Q: What does DFT-HSE06 give for IrPdCuGa in F-43m (+2% biaxial strain in the (001) plane)?
A: The min. optical phonon freq. at Γ (imag. as negative) is 136.9 1/cm.

Task: estimate the DFT-r2SCAN result for tetragonal Ni₂HfSi₂ in I4/mmm (5 GPa).
Answer: min. optical phonon freq. at Γ (imag. as negative) 147.8 1/cm

Q: What does PET-MAD-S 1.6 (machine-learned potential) give for tetragonal TaBiO₄ in I4₁/a?
A: The min. optical phonon freq. at Γ (imag. as negative) is 56.05 1/cm.

Q: What does HISS give for tetragonal SnRh₂Y in I4/mmm?
A: The min. optical phonon freq. at Γ (imag. as negative) is 130.3 1/cm.

Q: What does DFT-r2SCAN give for triclinic RuLaBa₂O₆ in P-1 (remark: not the ground state)?
A: The min. optical phonon freq. at Γ (imag. as negative) is 44.81 1/cm.

Q: What does HSE06+D3 give for rhombohedral H₃OI in R3m?
A: The min. optical phonon freq. at Γ (imag. as negative) is 145.7 1/cm.

Task: estimate the DFT-r2SCAN result for orthorhombic IrRu₅CrTi in Amm2 (4 GPa).
Answer: min. optical phonon freq. at Γ (imag. as negative) 106.1 1/cm

Q: What does DFT-PBEsol give for cubic PdHfGe in F-43m (in the unit cell of TiPdGe)?
A: The min. optical phonon freq. at Γ (imag. as negative) is 202.0 1/cm.

Q: What does DFT-PBEsol give for scheelite-type VLuO₄ in I4₁/a (biaxial ε_∥ = -1.2%, (110) plane)?
A: The min. optical phonon freq. at Γ (imag. as negative) is 111.7 1/cm, the ε_∞ (isotropic average) is 5.404 and the direction-averaged n(0) is 2.325.

Q: What does PET-MAD-S 1.6 (machine-learned potential) give for orthorhombic Ga₃PN₂ in Cmc2₁?
A: The min. optical phonon freq. at Γ (imag. as negative) is 108.1 1/cm.

Q: What does DFT-r2SCAN give for K2CdSnS4 in I-4 (at 1 GPa)?
A: The min. optical phonon freq. at Γ (imag. as negative) is 57.24 1/cm, the ε_∞ (isotropic average) is 4.290, the direction-averaged n(0) is 2.071 and the Δn (n_e − n_o) is -0.110.

Task: estimate the DFT-PBEsol result for tetragonal ZnPd₆Ta in P4/mmm.
Answer: min. optical phonon freq. at Γ (imag. as negative) 109.3 1/cm, phonon contribution to the basal-plane electrical resistivity at room temperature 13.62 uOhm cm, 300 K lattice-scattering resistivity along c 30.32 uOhm cm, dimensionless electron–phonon coupling λ_el-ph 0.182 and electronic mean free path ℓ at room temperature 17.13 nm

Task: estimate the DFT-r2SCAN result for orthorhombic Pt₂Ta in Immm (6 GPa).
Answer: min. optical phonon freq. at Γ (imag. as negative) 112.8 1/cm

Q: What does DFT-r2SCAN give for orthorhombic Cd₄MgS₂Se₃ in Imm2 (biaxial ε_∥ = -1.5%, (001) plane)?
A: The min. optical phonon freq. at Γ (imag. as negative) is 34.70 1/cm, the ε_∞ (isotropic average) is 5.613 and the direction-averaged n(0) is 2.369.

Q: What does PET-OMAD-S+D3(BJ) (machine-learned potential) give for orthorhombic Ag₃AsS₄ in Pmn2₁?
A: The min. optical phonon freq. at Γ (imag. as negative) is 25.34 1/cm.

Task: estimate the DFT-PBEsol result for orthorhombic Ag₂GeTe₃ in Imm2.
Answer: min. optical phonon freq. at Γ (imag. as negative) 25.19 1/cm

Q: What does DFT-PBEsol give for tetragonal Al₂BP₂As in I-4m2 (-1% [100] uniaxial strain)?
A: The min. optical phonon freq. at Γ (imag. as negative) is 90.47 1/cm, the lattice thermal conductivity (κ_xx + κ_yy + κ_zz)/3 at room temperature is 25.79 W/m·K, the κ_L perpendicular to c at room temperature is 30.72 W/m·K and the κ_l,avg (300 K, no isotope scattering) is 25.94 W/m·K.

Q: What does vdW-DF2 give for hexagonal Cu₃SrSi₂ in P6/mmm?
A: The min. optical phonon freq. at Γ (imag. as negative) is 76.38 1/cm.

Q: What does DFT-PBEsol give for rhombohedral HgCd₃S₃Te in R3m?
A: The min. optical phonon freq. at Γ (imag. as negative) is 28.77 1/cm.

Task: estimate the DFT-PBEsol result for orthorhombic AlCdInSc in Pmmm.
Answer: min. optical phonon freq. at Γ (imag. as negative) 86.24 1/cm

Task: estimate the DFT-HSE06 result for rhombohedral HgCdS₂ in R3m (3 GPa).
Answer: min. optical phonon freq. at Γ (imag. as negative) 21.81 1/cm

Q: What does DFT-PBEsol give for Si2Ge3C in Imm2?
A: The min. optical phonon freq. at Γ (imag. as negative) is 88.74 1/cm.

Q: What does DFT-r2SCAN give for trigonal MgAuLaSb₂ in P3m1?
A: The min. optical phonon freq. at Γ (imag. as negative) is 52.86 1/cm.

Task: estimate the DFT-PBEsol result for PtAl4Si in P4/mmm.
Answer: min. optical phonon freq. at Γ (imag. as negative) 141.6 1/cm, phonon contribution to the basal-plane electrical resistivity at room temperature 18.19 uOhm cm, 300 K lattice-scattering resistivity along c 20.45 uOhm cm, dimensionless electron–phonon coupling λ_el-ph 0.388 and electronic mean free path ℓ at room temperature 11.18 nm